Simulation summary

Calculations on a neutral Ge atom on Si's site in Si(001)-2x1:Br (2.36 nm² cell) with ωB97M-V//r2SCAN+rVV10 (remark: r2SCAN+rVV10 missed its lab check) yield an energy of the atom in the outermost layer relative to the ninth layer of 0.25 eV, an E(layer 2) − E(layer 9) of -0.03 eV, a segregation energy from layer 9 to layer 3 (between dimer rows), negative if favorable of -0.03 eV, an E(layer 3, under a dimer row) − E(layer 9) of 0.02 eV, an E(layer 4, between dimer rows) − E(layer 9) of -0.03 eV and an energy change on moving the atom from the ninth to the fourth layer, beneath a dimer row of 0.03 eV.
With rev-vdW-DF2//r2SCAN+rVV10, we obtain for a neutral C atom on Ge's site in clean Ge(001)-2×1, strained by −3.0% in its plane (1.20 nm² cell) (remark: r2SCAN+rVV10 missed its lab check) an energy of the atom in the outermost layer relative to the ninth layer of 0.00 eV, a segregation energy from layer 9 to layer 3 (between dimer rows), negative if favorable of 0.13 eV, an E(layer 3, under a dimer row) − E(layer 9) of -0.60 eV, an E(layer 4, between dimer rows) − E(layer 9) of 0.13 eV, an energy change on moving the atom from the ninth to the fourth layer, beneath a dimer row of -0.45 eV and a layer-9-to-layer-6 segregation energy, negative values favour segregation of -0.10 eV.
With RPBE//r2SCAN+rVV10, we obtain for a neutral Ga atom on Si's site in bare Si(001)-2×1 in a supercell containing four dimers (1.18 nm² cell) (remark: r2SCAN+rVV10 missed its lab check; may include the trapping of the dopant's carrier) an energy of the atom in the outermost layer relative to the ninth layer of -0.91 eV, an E(layer 2) − E(layer 9) of -0.29 eV, a segregation energy from layer 9 to layer 3 (between dimer rows), negative if favorable of -0.16 eV, an E(layer 3, under a dimer row) − E(layer 9) of -0.33 eV, an E(layer 4, between dimer rows) − E(layer 9) of 0.03 eV and an energy change on moving the atom from the ninth to the fourth layer, beneath a dimer row of -0.08 eV.